compound & system & functional & C_Q(⁶⁷Zn) [MHz] & Voronoi atomic spin population ρ [electrons] \\
\hline
B4 zinc oxide & aluminum-vacancy pair (Al_{Zn}–V_{Zn}), charge 0, spin 1/2, about C1 symmetry, nucleus: Zn with 4 O at 1.97 to 1.98 Å, 4.81 Å from the atom with the most spin & PBEsol on HSE06 geometries & 2.01 & 0.004 \\